[r²SCAN] MgGeO2 (P4/nmm): mean electron effective mass = 0.45 m_e
[r2SCAN+rVV10] GeZrO3 (I4/m): mean electron effective mass = 0.45 m_e
[LDA] BaPbZr2O6 (Pmm2), -3.6% uniaxial strain along [100], other dimensions held: mean electron effective mass = 0.65 m_e
[r²SCAN] AlBN2 (P-4m2), +2% biaxial strain in the (100) plane, other dimensions held: mean electron effective mass = 0.40 m_e
[WC] Zn5S3SeTe (Imm2), ε_biax = -0.5% in the (001) plane: mean electron effective mass = 0.13 m_e
[PBE] PbFCl-type SrFBr, -2% uniaxial strain parallel to [110]: mean electron effective mass = 0.33 m_e
[r²SCAN] CdHgZn2S4 (P3m1): mean electron effective mass = 0.14 m_e
[LDA] Na2TiMoO6 (R3), +3% (0001) biaxial strain, out-of-plane dimension fixed: mean electron effective mass = 1.00 m_e
[PBE] wurtzite CdSe (P63mc), -2.4% biaxial strain in the (0001) plane: mean electron effective mass = 0.06 m_e; vs experiment: unstrained CdSe (P63mc): electron mass = 0.13 m_e (mean value)
[r²SCAN] TaNb2AsO10 (Pm): mean electron effective mass = 0.75 m_e
[PBEsol] Zr3Sn3N8 (R-3m): mean electron effective mass = 0.53 m_e
[PBE] Ca2GaSbO6 (P4/mmm): mean electron effective mass = 0.22 m_e
[r²SCAN] ScBi2GaO6 (R-3), ε_biax = -1% in the (0001) plane: mean electron effective mass = 0.45 m_e
[mBJ] ScInO3 (R32): mean electron effective mass = 0.48 m_e
[PBEsol] InVO4 (I41/a): mean electron effective mass = 1.11 m_e
[rev-vdW-DF2] MgSn3O4 (P4mm): mean electron effective mass = 0.49 m_e
[r²SCAN] PbGeC2 (P-4m2): mean electron effective mass = 0.07 m_e
[r²SCAN] PbSb2O6 (R-3m), 1.5 GPa: mean electron effective mass = 2.74 m_e
[rSCAN] Li6AsO5Cl (F-43m): mean electron effective mass = 0.56 m_e
[r²SCAN] Sr2PbHfO6 (Fm-3m) (remark: doubtful): mean electron effective mass = 0.34 m_e
[AM05] wurtzite BeS (P6_3mc): mean electron effective mass = 0.42 m_e
[LDA] ScAlN2 (P3m1), on the lattice of InAlN2 (remark: doubtful): mean electron effective mass = 1.46 m_e
[revPBE] La3YO6 (P3m1), -1% uniaxial strain parallel to [1-100] (remark: doubtful): mean electron effective mass = 1.71 m_e
[PBE+D3(BJ)] ZnSiN2 (R3m): mean electron effective mass = 0.22 m_e